Calculated properties

| compound | space group | system | theory | electron affinity [eV] | experiment |
|---|---|---|---|---|---|
| NaCl | - | (001) surface slab, ~14 Å thick, outermost Na replaced by Ag | DFT (LDA) | 4.2 | - |
| zinc-blende CdSe | F-43m | (110) surface, 8.8 Å film | HSE06@PBE | 4.2 | CdSe (P63mc): electron affinity 4.95 eV (approximate value) |
| GeBiSbTe2Se2 | - | ultrathin sheet | LAK | 4.7 | - |
| BiSb3Te6 | - | sheet | PBE+D3(BJ) | 3.9 | - |